| Crystal | Space group | Case | Method | Remark | Surface energy [J m⁻²] |
|---|---|---|---|---|---|
| LiCuZnTe2 | P-4m2 | (001) surface | r2SCAN | may be polar | 1.15 |
| hexagonal CuSiO3(21-30) surface | P6_3/m | - | r²SCAN+U+rVV10 | - | 0.21 |
| orthorhombic CoYSi2(101) surface | Cmcm | treated as non-magnetic | r2SCAN | - | 1.65 |
| Pt3Sn | P63/mmc | (0001) surface | r2SCAN | - | 1.27 |
| hexagonal BiCsTe2(10-11) surface | P6_3/mmc | - | r²SCAN+rVV10 | - | 0.35 |
| N3SO2F | Cc | (20-1) surface | r²SCAN+rVV10 | may be polar | 0.29 |
| orthorhombic Rh5La6(123) surface | Pnnm | - | r2SCAN | - | 0.99 |
| Ti3B27O9N25 | P1 | (0001) surface | r2SCAN | - | 0.06 |
| Au2AlO2 | P-3m1 | (10-10) surface | r2SCAN | - | 1.10 |
| tetragonal Sm2Pr3Ge3(110) surface | P4/m | - | r2SCAN | - | 1.03 |
| monoclinic Cu12Bi11GdCaSr11S36(011) surface | Pm | - | r2SCAN | - | 0.42 |
| tetragonal Tl2CN2(001) surface | I4/mmm | - | r²SCAN+rVV10 | perhaps lowered by a distortion | 0.63 |